DFT results

1. Al₃Sc (scandium trialuminide) (Pm-3m, no. 221), L12 structure, in compression along [110], other stresses relaxed: DFT-r2SCAN (remark: past the first instability in r2SCAN) minimum Al–Al distance at maximum stress among atoms that are neighbors in the unstrained crystal 2.02 Å, length of the longest original Al–Al bond at the stress maximum 2.98 Å, d_min(Al–Sc) at peak stress (neighbor pairs of the unstrained lattice) 2.02 Å, maximum Al–Sc bond length at peak stress (bonds as defined in the unstrained crystal) 2.98 Å